Relaxed structures from a DFT study of the step O-H* + Si(nPr)(OMe)3 → O-Si(OMe)3* + C3H8 on α-cristobalite SiO2(101) with 4.9 single silanols per nm²

They can include metastable forms, forms that only their symmetry keeps from distorting, and reference structures, such as a clean host or a free molecule. Many lattices were held, and may come from another functional. Learned potentials proposed many of the starting structures, and made any amorphous part.

A slab (3 C, 24 H, 67 O and 33 Si atoms), relaxed in r2SCAN+rVV10 with the first 40 atoms held:
127
Lattice="12.8567 0 0 -2.0524 12.6918 0 0 0 22" pbc="T T F"
H 7.08 2.814 4.75
H 3.353 5.987 4.75
H -0.375 9.16 4.75
H 8.755 12.333 4.75
H 1.73 0.184 5.224
H 10.859 3.357 5.224
H 7.132 6.53 5.224
H 3.405 9.703 5.224
O 5.86 1.102 6.082
Si 6.589 2.542 6.105
O 2.133 4.275 6.082
Si 2.862 5.715 6.105
O 11.262 7.448 6.082
Si -0.866 8.888 6.105
O 7.535 10.621 6.082
Si 8.264 12.061 6.105
O 9.266 0.518 6.524
O 5.539 3.691 6.524
O 1.812 6.864 6.524
O 10.942 10.037 6.524
Si 2.254 0.294 6.593
O 0 2.816 6.648
Si 11.383 3.467 6.593
O 9.129 5.989 6.648
Si 7.656 6.64 6.593
O 5.402 9.162 6.648
Si 3.929 9.813 6.593
O 1.675 12.335 6.648
O 2.383 1.84 7.04
O 11.512 5.013 7.04
O 7.785 8.186 7.04
O 4.058 11.358 7.04
Si 5.232 0.017 7.095
Si 1.505 3.19 7.095
Si 10.634 6.363 7.095
Si 6.907 9.536 7.095
O 7.806 2.577 7.164
O 4.078 5.75 7.164
O 0.351 8.923 7.164
O 9.48 12.096 7.164
Si 9.111 1.721 7.602
O 10.409 2.68 7.614
Si 5.378 4.891 7.604
O 6.68 5.848 7.616
Si 1.651 8.065 7.604
O 2.953 9.021 7.618
Si 10.772 11.238 7.596
O -0.772 12.184 7.62
O 5.253 0.626 8.596
O 1.536 3.843 8.565
O 10.684 7.015 8.568
O 6.915 10.174 8.579
O 8.961 1.15 9.104
O 5.19 4.298 9.096
O 1.461 7.494 9.107
O 10.489 10.662 9.077
O 9.224 5.331 9.943
O 0.168 2.111 9.984
Si 0.897 3.559 10.012
Si 10.011 6.744 10.002
O 5.491 8.519 10.028
Si 6.28 9.936 10.042
O 1.77 11.658 10.034
Si 4.627 0.378 10.065
O 8.987 7.94 10.345
O 3.614 1.586 10.426
O -0.16 4.73 10.363
O 5.283 11.145 10.416
Si 9.455 1.375 10.633
Si 5.692 4.511 10.623
Si 1.941 7.668 10.643
O -0.345 10.144 10.647
Si 11.046 10.817 10.584
O 7.17 3.903 10.849
O 10.926 0.761 10.894
O 3.419 7.071 10.877
O 9.577 2.945 11.001
O 5.807 6.08 10.979
O -1.635 12.366 11.01
Si 12.487 1.083 11.127
O 2.073 3.621 11.115
Si 8.711 4.302 11.092
O 11.167 6.744 11.135
Si 4.966 7.451 11.134
O 2.027 9.228 11.076
O 7.469 9.937 11.14
Si 1.147 10.581 11.065
O 5.78 0.363 11.197
Si 3.374 2.75 11.533
Si -0.378 5.868 11.496
Si 8.766 9.051 11.504
O 8.392 0.628 11.578
O 4.664 3.729 11.598
O 0.901 6.856 11.586
O 10.053 10.035 11.596
Si 5.105 12.275 11.575
O 8.917 5.02 12.547
O 1.12 11.243 12.537
O -0.098 1.758 12.588
O 5.143 8.066 12.626
H 0.836 1.797 12.856
H 9.817 4.968 12.901
O -0.73 5.162 12.924
H 6.046 8.262 12.911
O 8.439 8.315 12.918
O 2.959 2.133 12.97
H 8.675 7.381 12.986
H -0.368 4.281 13.077
O 5.072 11.664 13.062
H 3.491 1.415 13.381
H 4.39 11.042 13.365
H 2.422 8.386 13.796
H -1.272 10.853 14.001
Si 1.672 11.305 14.048
O 4.243 0.152 14.222
O 2.951 10.339 14.313
C 2.822 8.945 14.645
H 3.818 8.569 14.87
C -0.859 11.279 14.92
H -0.96 12.369 14.885
O 0.507 10.893 15.089
H 6.076 0.219 15.189
C 5.054 0.575 15.329
H 5.044 1.665 15.344
H 2.165 8.83 15.509
H -1.419 10.898 15.773
H 4.649 0.198 16.272

A slab (3 C, 24 H, 67 O and 33 Si atoms), relaxed in rev-vdW-DF2 with the first 40 atoms held:
127
Lattice="12.8567 0 0 -2.0524 12.6918 0 0 0 22" pbc="T T F"
H 7.08 2.814 4.75
H 3.353 5.987 4.75
H -0.375 9.16 4.75
H 8.755 12.333 4.75
H 1.73 0.184 5.224
H 10.859 3.357 5.224
H 7.132 6.53 5.224
H 3.405 9.703 5.224
O 5.86 1.102 6.082
Si 6.589 2.542 6.105
O 2.133 4.275 6.082
Si 2.862 5.715 6.105
O 11.262 7.448 6.082
Si -0.866 8.888 6.105
O 7.535 10.621 6.082
Si 8.264 12.061 6.105
O 9.266 0.518 6.524
O 5.539 3.691 6.524
O 1.812 6.864 6.524
O 10.942 10.037 6.524
Si 2.254 0.294 6.593
O 0 2.816 6.648
Si 11.383 3.467 6.593
O 9.129 5.989 6.648
Si 7.656 6.64 6.593
O 5.402 9.162 6.648
Si 3.929 9.813 6.593
O 1.675 12.335 6.648
O 2.383 1.84 7.04
O 11.512 5.013 7.04
O 7.785 8.186 7.04
O 4.058 11.358 7.04
Si 5.232 0.017 7.095
Si 1.505 3.19 7.095
Si 10.634 6.363 7.095
Si 6.907 9.536 7.095
O 7.806 2.577 7.164
O 4.078 5.75 7.164
O 0.351 8.923 7.164
O 9.48 12.096 7.164
Si 9.112 1.716 7.623
O 10.419 2.681 7.646
Si 5.379 4.886 7.626
O 6.689 5.848 7.648
Si 1.652 8.06 7.626
Si 10.773 11.233 7.618
O 2.963 9.023 7.65
O -0.763 12.184 7.652
O 5.257 0.636 8.609
O 1.538 3.854 8.576
O 10.686 7.025 8.579
O 6.917 10.187 8.589
O 8.948 1.132 9.133
O 5.177 4.278 9.124
O 1.452 7.476 9.138
O 10.474 10.647 9.107
O 0.17 2.1 10.005
Si 0.889 3.566 10.03
O 9.224 5.32 9.966
Si 10.003 6.752 10.021
O 5.495 8.507 10.048
O 1.768 11.644 10.049
Si 4.618 0.382 10.085
Si 6.271 9.945 10.06
O 3.582 1.591 10.439
O -0.192 4.737 10.374
O 8.955 7.947 10.358
O 5.249 11.151 10.43
Si 11.056 10.794 10.62
Si 9.465 1.353 10.669
Si 5.705 4.486 10.658
Si 1.955 7.647 10.683
O -0.335 10.089 10.668
O 10.937 0.703 10.922
O 7.186 3.843 10.873
O 3.436 7.02 10.908
O 9.629 2.932 11.042
O 5.86 6.063 11.016
Si 8.727 4.282 11.131
O 2.069 9.215 11.126
Si 1.157 10.563 11.1
O -1.589 12.35 11.052
O 5.762 0.386 11.246
Si 12.502 1.065 11.166
O 2.065 3.656 11.15
O 11.158 6.777 11.175
Si 4.989 7.43 11.173
O 7.462 9.975 11.176
Si -0.394 5.867 11.536
Si 8.748 9.053 11.542
O 8.393 0.623 11.637
Si 3.358 2.752 11.572
O 0.909 6.843 11.648
Si 5.089 12.272 11.62
O 4.672 3.717 11.659
O 10.06 10.021 11.658
O -0.096 1.752 12.638
O 8.916 5.01 12.599
O 1.106 11.24 12.578
O 5.163 8.048 12.678
H 0.851 1.795 12.908
O 2.913 2.124 13.012
H 9.827 4.957 12.957
O -0.773 5.142 12.964
H 8.641 7.358 13.024
H 6.082 8.221 12.966
O 8.386 8.299 12.957
H -0.409 4.248 13.109
O 5.058 11.643 13.112
H 3.453 1.404 13.438
H 4.367 11.012 13.416
H 2.348 8.366 13.884
H -1.331 10.782 14.065
Si 1.644 11.294 14.109
O 4.21 0.157 14.292
O 2.937 10.325 14.379
C 2.808 8.923 14.715
H 3.818 8.532 14.884
H -1.037 12.326 14.937
C -0.914 11.23 14.983
O 0.467 10.868 15.149
H 6.071 0.241 15.233
C 5.041 0.595 15.387
H 5.026 1.694 15.392
H 2.193 8.813 15.621
H -1.465 10.845 15.852
H 4.65 0.223 16.348

A slab (3 C, 24 H, 67 O and 33 Si atoms), relaxed in PBEsol with the first 40 atoms held:
127
Lattice="12.8567 0 0 -2.0524 12.6918 0 0 0 22" pbc="T T F"
H 7.08 2.814 4.75
H 3.353 5.987 4.75
H -0.375 9.16 4.75
H 8.755 12.333 4.75
H 1.73 0.184 5.224
H 10.859 3.357 5.224
H 7.132 6.53 5.224
H 3.405 9.703 5.224
O 5.86 1.102 6.082
Si 6.589 2.542 6.105
O 2.133 4.275 6.082
Si 2.862 5.715 6.105
O 11.262 7.448 6.082
Si -0.866 8.888 6.105
O 7.535 10.621 6.082
Si 8.264 12.061 6.105
O 9.266 0.518 6.524
O 5.539 3.691 6.524
O 1.812 6.864 6.524
O 10.942 10.037 6.524
Si 2.254 0.294 6.593
O 0 2.816 6.648
Si 11.383 3.467 6.593
O 9.129 5.989 6.648
Si 7.656 6.64 6.593
O 5.402 9.162 6.648
Si 3.929 9.813 6.593
O 1.675 12.335 6.648
O 2.383 1.84 7.04
O 11.512 5.013 7.04
O 7.785 8.186 7.04
O 4.058 11.358 7.04
Si 5.232 0.017 7.095
Si 1.505 3.19 7.095
Si 10.634 6.363 7.095
Si 6.907 9.536 7.095
O 7.806 2.577 7.164
O 4.078 5.75 7.164
O 0.351 8.923 7.164
O 9.48 12.096 7.164
Si 9.115 1.72 7.618
O 10.417 2.683 7.634
Si 5.381 4.888 7.619
O 6.686 5.85 7.635
Si 1.654 8.063 7.623
O 2.96 9.024 7.637
Si 10.775 11.236 7.614
O -0.764 12.184 7.64
O 5.237 0.605 8.617
O 1.54 3.855 8.568
O 10.693 7.02 8.574
O 6.901 10.172 8.593
O 8.97 1.166 9.137
O 5.2 4.285 9.12
O 1.472 7.506 9.145
O 10.484 10.681 9.113
O 9.185 5.353 9.948
O 0.184 2.103 9.994
Si 0.891 3.569 10.018
Si 9.997 6.761 10.007
Si 4.622 0.393 10.105
O 5.434 8.556 10.073
Si 6.258 9.961 10.068
O 1.755 11.67 10.143
O 8.975 7.975 10.325
O 3.605 1.617 10.44
O -0.194 4.732 10.35
O 5.282 11.198 10.442
Si 11.024 10.83 10.639
Si 9.46 1.414 10.674
Si 5.687 4.524 10.66
Si 1.926 7.669 10.703
O -0.367 10.141 10.716
O 7.165 3.913 10.936
O 10.932 0.794 10.966
O 9.596 2.99 11.046
O 5.814 6.103 10.984
O 3.406 7.073 10.979
O 2.066 3.675 11.13
Si 8.71 4.344 11.142
O -1.641 12.377 11.093
O 5.779 0.418 11.243
Si 12.502 1.117 11.185
O 11.145 6.763 11.16
Si 4.964 7.47 11.198
O 2.006 9.227 11.17
O 7.448 9.959 11.177
Si 1.121 10.585 11.167
Si -0.412 5.851 11.513
Si 8.74 9.047 11.526
O 8.395 0.678 11.636
Si 3.354 2.776 11.561
O 0.878 6.835 11.635
Si 5.106 12.316 11.626
O 4.653 3.755 11.654
O 10.027 10.04 11.658
O -0.049 1.841 12.627
O 8.961 5.096 12.586
O 5.214 8.048 12.702
O 1.062 11.217 12.665
H 0.912 1.89 12.861
O -0.805 5.105 12.923
H 9.897 5.051 12.889
H 8.628 7.302 12.936
H 6.155 8.205 12.934
O 8.382 8.252 12.915
O 2.885 2.153 12.992
H -0.489 4.183 13.017
O 5.076 11.716 13.122
H 3.407 1.419 13.433
H 4.352 11.139 13.471
H 2.547 8.471 14.009
Si 1.661 11.345 14.161
O 4.135 0.24 14.294
H -1.253 10.811 14.27
O 3.027 10.477 14.399
C 3.009 9.094 14.793
H 4.051 8.771 14.919
H 6.009 0.427 15.186
C -0.812 11.137 15.229
O 0.586 10.862 15.276
C 4.962 0.724 15.362
H 4.888 1.823 15.369
H -1.012 12.215 15.367
H 2.45 8.98 15.736
H -1.292 10.58 16.048
H 4.618 0.334 16.336
